First-principles data

Sc2Ru12P7 (P-6), helium in an interstitial position (He_i) | r²SCAN (remark: in a cell of 42 atoms) | binding energy of a single interstitial He atom: -2.59 eV | ΔV on adding one He atom: 6.4 Å³
Ga2BiP (I-42d), helium in an interstitial position (He_i) | r2SCAN+rVV10 | binding energy of a single interstitial He atom: -0.70 eV | ΔV on adding one He atom: 4.1 Å³ | change in total cell magnetisation on addition of one helium atom: 0.00 μB
V4GaGeC2 (P-6m2), helium in an interstitial position (He_i) | r²SCAN | binding energy of a single interstitial He atom: -3.92 eV | ΔV on adding one He atom: 7.6 Å³ | change in total cell magnetisation on addition of one helium atom: 0.00 μB
SrNiAl2 (Cmcm), interstitial He | r²SCAN (remark: in a cell of 16 atoms) | binding energy of a single interstitial He atom: -1.17 eV | ΔV on adding one He atom: 8.1 Å³
WP2 (Cmc21), interstitial He | r²SCAN (remark: in a cell of 12 atoms) | binding energy of a single interstitial He atom: -3.07 eV | ΔV on adding one He atom: 5.9 Å³
V3SiC2 (P63/mmc), helium in an interstitial position (He_i) | r²SCAN | binding energy of a single interstitial He atom: -4.14 eV | ΔV on adding one He atom: 8.2 Å³ | change in total cell magnetisation on addition of one helium atom: 0.00 μB
TaRu3 (P-6m2), helium in an interstitial position (He_i) | r²SCAN | binding energy of a single interstitial He atom: -4.27 eV | ΔV on adding one He atom: 5.4 Å³ | change in total cell magnetisation on addition of one helium atom: 0.00 μB
B2 RhZn, helium in an interstitial position (He_i) | r²SCAN (remark: in a cell of 16 atoms) | binding energy of a single interstitial He atom: -3.90 eV | ΔV on adding one He atom: 9.3 Å³
BaTa4O6 (P4/mmm), helium in an interstitial position (He_i) | r²SCAN | binding energy of a single interstitial He atom: -1.42 eV | ΔV on adding one He atom: 3.0 Å³ | change in total cell magnetisation on addition of one helium atom: 0.00 μB
Ta14AuS2 (R-3), helium in an interstitial position (He_i) | r²SCAN | binding energy of a single interstitial He atom: -3.85 eV | ΔV on adding one He atom: 6.3 Å³ | change in total cell magnetisation on addition of one helium atom: 0.00 μB
Nb2Be3Si (Fmmm), helium in an interstitial position (He_i) | r²SCAN | binding energy of a single interstitial He atom: -3.96 eV | ΔV on adding one He atom: 5.8 Å³ | change in total cell magnetisation on addition of one helium atom: 0.00 μB
Ta6S (P-1), helium in an interstitial position (He_i) | r²SCAN | binding energy of a single interstitial He atom: -2.98 eV | ΔV on adding one He atom: 5.9 Å³ | change in total cell magnetisation on addition of one helium atom: 0.00 μB
TaV2C2 (R-3m), interstitial He | r²SCAN | binding energy of a single interstitial He atom: -3.43 eV | ΔV on adding one He atom: 5.3 Å³ | change in total cell magnetisation on addition of one helium atom: 0.00 μB
Ba4(CN2)N2 (Pnma), helium in an interstitial position (He_i) | r²SCAN | binding energy of a single interstitial He atom: -0.35 eV | ΔV on adding one He atom: 4.9 Å³ | change in total cell magnetisation on addition of one helium atom: 0.00 μB
Sc8C3N (R-3m), helium in an interstitial position (He_i) | r²SCAN | binding energy of a single interstitial He atom: -1.63 eV | ΔV on adding one He atom: 5.9 Å³ | change in total cell magnetisation on addition of one helium atom: 0.90 μB
SrPt2O4 (I41/a), helium in an interstitial position (He_i) | r²SCAN | binding energy of a single interstitial He atom: -1.29 eV | ΔV on adding one He atom: 9.5 Å³ | change in total cell magnetisation on addition of one helium atom: 0.06 μB